Computed values

DD-r2SCANH predicts that tetragonal Ga₂AlBN₄ (P4̄2m) (+1.5% biaxial strain parallel to (001), zero out-of-plane strain) has a calculated band gap of 4.52 eV.